In experiments on NbS (P-6m2), a = 3.32, c = 3.23 Å (WC type, S-poor, in equilibrium with Nb, X-ray powder diffraction). At the r²SCAN level, NbS (P-6m2) shows a unit-cell parameter a of 3.298 angstrom, a lattice constant c of 3.312 angstrom, a density of 6.650 g/cm^3 and a ⟨dNN⟩ of 2.524 angstrom.
At the r²SCAN level, CdSiN2 (I-42d) (pressurized to 4 GPa) shows a unit-cell parameter a of 4.786 angstrom, a lattice constant c of 8.090 angstrom, a density of 6.039 g/cm^3, a ⟨dNN⟩ of 1.870 angstrom, a shortest bond length from N to its first coordination sphere of 1.737 angstrom and a distance from nitrogen to the furthest atom in its first coordination sphere of 1.737 angstrom.